Simulation summary

Within DFT-r2SCAN, TaLi7O6 (R3, rhombohedral) is found to have a total (electronic + ionic) dielectric constant of 12.3. Within DFT-r2SCAN, SnSi2Ge2O9 (C2, monoclinic) is found to have a total (electronic + ionic) dielectric constant of 18.0. Within DFT-PBEsol, Ir4Bi4Se3S (R3) (remark: doubtful) is found to have a total (electronic + ionic) dielectric constant of 32.9. Tl2SeSO5 (P1, triclinic) was studied in DFT-PBEsol, where its total (electronic + ionic) dielectric constant equals 16.9. Sr4Ba3O7 (Immm, orthorhombic) was studied in DFT-PBEsol, where its total (electronic + ionic) dielectric constant equals 53.6. ScYNa2Te4 (P2/m, monoclinic) was studied in PBEsol+D3(BJ)-ATM (remark: doubtful), where its total (electronic + ionic) dielectric constant equals 17.0. Within r2SCAN+D3(BJ)-ATM, CuLaOTe (P4/nmm, tetragonal) is found to have a total (electronic + ionic) dielectric constant of 18.7. chalcopyrite GaLiSe2 was studied in DFT-r2SCAN, where its total (electronic + ionic) dielectric constant equals 8.0. Within DFT-PBEsol, Al2SeSTe (Cc, monoclinic) is found to have a total (electronic + ionic) dielectric constant of 8.6. Within DFT-r2SCAN, GaNaCs2H6 (Fm-3m, cubic) (on the lattice of Cs2NaInH6) is found to have a total (electronic + ionic) dielectric constant of 15.0. CaSiSeO6 (P312, trigonal) was studied in DFT-PBEsol, where its total (electronic + ionic) dielectric constant equals 9.9. Within DFT-r2SCAN, SnSc2CaO6 (R3, rhombohedral) (on the lattice of CaY2SnO6) is found to have a total (electronic + ionic) dielectric constant of 22.3. Bi2ScAlO6 (R3) was studied in DFT-PBEsol, where its total (electronic + ionic) dielectric constant equals 46.2. B2NP (P-4m2, tetragonal) was studied in DFT-PBEsol (remark: doubtful), where its total (electronic + ionic) dielectric constant equals 10.5. Sr2AsCl (R-3m, rhombohedral) (+3% biaxial strain in the (0001) plane, other dimensions held) was studied in DFT (LDA) (remark: doubtful), where its total (electronic + ionic) dielectric constant equals 17.1. Rb2TeO4 (I-42m, tetragonal) was studied in DFT-PBEsol, where its total (electronic + ionic) dielectric constant equals 4.2. BiLa3O6 (R-3, rhombohedral) was studied in DFT-PBEsol, where its total (electronic + ionic) dielectric constant equals 30.5. Within SG4, cubic perovskite ZrBaO3 (+3% shear strain between [110] and [001]) is found to have a total (electronic + ionic) dielectric constant of 72.7. Experiment gives unstrained ZrBaO3 (cubic perovskite, Pm-3m) a static permittivity of 43. Within DFT-PBEsol, ScInN2 (Pmn21) is found to have a total (electronic + ionic) dielectric constant of 12.4. InCd2LiSe2S2 (Fmm2, orthorhombic) was studied in DFT-r2SCAN, where its total (electronic + ionic) dielectric constant equals 8.8. YBa2SbO6 (R-3, rhombohedral) was studied in GAM, where its total (electronic + ionic) dielectric constant equals 26.1. As measured, YBa2SbO6 (cubic, Fm-3m) has a static permittivity of 25. Within DFT-r2SCAN, CaGeO3 perovskite (Pnma, orthorhombic) is found to have a total (electronic + ionic) dielectric constant of 18.1. Experimentally, it has a static permittivity of 25 (perovskite, approximate, decompressed high-pressure phase, infrared reflectivity). Within r2SCAN+D3(BJ)-ATM, Zn2Li2RbCsO4 (C222, orthorhombic) (+2% uniaxial strain along [001]) is found to have a total (electronic + ionic) dielectric constant of 12.7. CsInS2 (C2/c) was studied in DFT-PBEsol, where its total (electronic + ionic) dielectric constant equals 8.2. RbCdYCl6 (P312) was studied in DFT-PBEsol, where its total (electronic + ionic) dielectric constant equals 6.8. Within DFT-PBEsol, ZnCd2Mg2S5 (I-4m2, tetragonal) is found to have a total (electronic + ionic) dielectric constant of 8.3. K2RbFrOBr2 (I4mm, tetragonal) was studied in DFT-r2SCAN, where its total (electronic + ionic) dielectric constant equals 7.2. Within r2SCAN+D3(BJ)-ATM, Ba2AlTaO6 (Fm-3m) (at 2 GPa) is found to have a total (electronic + ionic) dielectric constant of 21.9. Al2Te3Se2 (Cm, monoclinic) was studied in DFT-r2SCAN, where its total (electronic + ionic) dielectric constant equals 21.5. Within DFT-PBEsol, Sc2SrBaS6 (Cm, monoclinic) is found to have a total (electronic + ionic) dielectric constant of 15.7. Within DFT-r2SCAN, Li5PS (P4/mmm, tetragonal) is found to have a total (electronic + ionic) dielectric constant of 14.9. Within DFT-r2SCAN, thortveitite-type Y2Si2O7 (-0.75% biaxial strain in the (100) plane) is found to have a total (electronic + ionic) dielectric constant of 8.7.